Calculated properties

compound & space group & case & theory & largest shift of a host atom [Å] \\
\hline
In3P2Sb & No. 156 & neutral native P interstitial (P_i), 24-atom supercell under +2% (0001) biaxial strain ({111} of the parent cubic lattice) & GGA-PBEsol & 2.201 \\
B-Ta2O5 & - & neutral native O interstitial (O_i), 28-atom host supercell & r²SCAN & 0.722 \\